Calculations on a neutral vacant nitrogen site (next to 2 Hf and 4 Ti) in Hf3ZrTi2N6 [No. 123] (48-atom host supercell, chemical potentials taken from the elemental phases) with r2SCAN+SOC (remark: doubtful: it includes the strain energy of another functional's geometry) yield an E_f of 3.13 eV. With DFT-LDA, we obtain for La6IrRhO14 [No. 12] (remark: doubtful: it includes the strain energy of another functional's geometry) a ΔH_mix relative to La3IrO7 (Cmcm) and La3RhO7 (Cmcm) of -2.615 meV per atom. With r²SCAN, we obtain for tellurium substituting for selenium in alpha-BiSeO3Cl (1 in every 4 substituted) (remark: doubtful: two programs disagree under PBEsol) a substitution energy of -0.70 eV. With r²SCAN, we obtain for the (010) face of Ru3Co2Ni2 [No. 8] (film 6.4 angstroms in thickness) (remark: doubtful) a WF of 4.49 eV. Calculations on a neutral S interstitial in AuCu2GaS4 [I-42m] (32-atom cell) with r2SCAN+SOC yield an average DOS within approximately ±0.4 eV of the Fermi level of 0.518 states/eV per atom. With r²SCAN, we obtain for boron substituting for zinc in Sr3ZnPtO6 [No. 167] (1 in every 4 substituted) a substitution energy of 1.06 eV. With GGA-PBEsol, we obtain for a neutral Al vacancy (site 2 of 2) in Ga2Al4P3Sb3 [P-4m2] (24-atom cell, from the pure elements) an E_f of 2.80 eV. With M06-SX, we obtain for Rb4RhO4 [No. 12] a theoretical electronic band gap of 2.89 eV.